r²SCAN gives NaTlGa2Te3 (#12) a high-frequency dielectric constant ε∞ (r2SCAN) of 9.24. r²SCAN predicts that MgSn(PO4)2 (#12) has a high-frequency dielectric constant ε∞ (r2SCAN) of 2.89. r²SCAN gives TaO2Br (P4/mmm) a high-frequency dielectric constant ε∞ (r2SCAN) of 4.32. r²SCAN predicts that LiYMgWN4 (#7) has a high-frequency dielectric constant ε∞ (r2SCAN) of 5.11.